Simulation summary

Al-terminated B32 LiAl(111) with a flat, clean surface, cut with its top layer 0.92 Å above the next (Li) layer, primitive surface cell by PBEsol + Boltzmann transport (remark: the same calculation in r2SCAN missed its lab check on pure metals) → 1 - p (0 for a specular surface) 0.785, excess resistivity × film thickness per surface, thick-film limit 42.37 μΩ cm nm, degree of diffuse electron scattering 1 - p without relaxation (0 when purely specular) 0.791, dρ/d(1/t) per surface in the thick-film limit for specularity parameter p = 0 53.98 μΩ cm nm
CsCl-type RhAl(110) roughened by 0.5 monolayer of its own atoms on random lattice sites, mean of 2 samples, 100 Å² surface cell by PBEsol + Boltzmann transport (remark: the same calculation in r2SCAN missed its lab check on pure metals; a wider cell would probably scatter more) → 1 - p (0 for a specular surface) 0.569, excess resistivity × film thickness per surface, thick-film limit, mean over current directions 15.75 μΩ cm nm, resistivity increase due to surface scattering times film thickness, per surface, for thick films carrying current along [001] 22.08 μΩ cm nm, resistivity increase due to surface scattering times film thickness, per surface, for thick films carrying current along [1-10] 9.45 μΩ cm nm
Co-terminated fluorite CoSi2(100) with a flat, clean surface, minimal surface repeat unit by LAK + Boltzmann transport (remark: the same calculation in r2SCAN missed its lab check on pure metals) → 1 - p (0 for a specular surface) 0.299, excess resistivity × film thickness per surface, thick-film limit 4.87 μΩ cm nm, degree of diffuse electron scattering 1 - p without relaxation (0 when purely specular) 0.302, dρ/d(1/t) per surface in the thick-film limit for specularity parameter p = 0 16.28 μΩ cm nm
fcc Cu(110) roughened by a two-layer-high mound of about one monolayer of its own atoms, periodic surface cell of 108 Å² by r2SCAN + Boltzmann transport (remark: this method missed its lab check) → 1 - p (0 for a specular surface) 0.510, excess resistivity × film thickness per surface, thick-film limit, mean over current directions 6.71 μΩ cm nm, resistivity increase due to surface scattering times film thickness, per surface, for thick films carrying current along [1-10] 4.73 μΩ cm nm, resistivity increase due to surface scattering times film thickness, per surface, for thick films carrying current along [001] 8.69 μΩ cm nm
thin melt-and-quench SiC overlayer on the (100) surface of bcc W, layer with 44 atoms nm⁻², mean of 2 structures, cell cross-section 161 Å² by PBEsol + Boltzmann transport (remark: the same calculation in r2SCAN missed its lab check; a learned potential made the layer; the bare face reconstructs in this cell) → 1 - p (0 for a specular surface) 0.559, excess resistivity × film thickness per surface, thick-film limit 9.67 μΩ cm nm
bcc-Mo(100) + 1 H adatom/cell, periodic surface cell of 159 Å² by r2SCAN + Boltzmann transport (remark: this method missed its lab check; the bare face reconstructs in this cell) → 1 - p (0 for a specular surface) 0.677, excess resistivity × film thickness per surface, thick-film limit 8.67 μΩ cm nm, cross section for diffuse scattering per defect 7.1 Å², excess ρ·t over the clean surface for a normalized defect density of 1 nm⁻² 0.91 μΩ cm nm
N/PtSi(010), MnP-type substrate, one adsorbed N atom per cell, periodic surface cell of 134 Å² by LAK + Boltzmann transport (remark: the same calculation in r2SCAN missed its lab check on pure metals) → 1 - p (0 for a specular surface) 0.714, excess resistivity × film thickness per surface, thick-film limit, mean over current directions 20.44 μΩ cm nm, resistivity increase due to surface scattering times film thickness, per surface, for thick films carrying current along [100] 20.54 μΩ cm nm, resistivity increase due to surface scattering times film thickness, per surface, for thick films carrying current along [001] 20.35 μΩ cm nm, cross section for diffuse scattering per defect 52.7 Å², excess ρ·t over the clean surface for a normalized defect density of 1 nm⁻² 15.11 μΩ cm nm
Mo/Si-terminated Cr3Si-type Mo3Si(100) with one F atom adsorbed in each surface cell, periodic surface cell of 95 Å² by r2SCAN + Boltzmann transport (remark: this method missed its lab check on pure metals) → 1 - p (0 for a specular surface) 0.325, excess resistivity × film thickness per surface, thick-film limit, mean over current directions 6.48 μΩ cm nm, product of film thickness and extra resistivity from each surface of a thick film, along the less resistive of two surface axes at right angles 6.35 μΩ cm nm, resistivity increase times film thickness per surface in the thick-film limit, for current along the more resistive of two perpendicular surface axes 6.60 μΩ cm nm, cross section for diffuse scattering per defect 20.7 Å², excess ρ·t over the clean surface for a normalized defect density of 1 nm⁻² 4.13 μΩ cm nm